Task: estimate the HSE result for Li$_3$SnSb$_3$Te$_6$Se (R3, rhombohedral).
Answer: calculated electronic band gap 0.64 eV

Q: What does r2SCAN+rVV10 give for KMg$_2$BiSe (P2$_1$/c, monoclinic)?
A: The calculated electronic band gap is 1.48 eV.

Q: What does HSE give for strontium gallate (Pnma, orthorhombic)?
A: The calculated electronic band gap is 4.68 eV.
In the lab, SrGa2O4 (phase not stated) shows an optical gap of 4.7 eV (optical absorption).

Q: What does HSE give for TmHS (P$\bar{6}$m2, hexagonal) (remark: 4f levels left out)?
A: The calculated electronic band gap is 2.41 eV.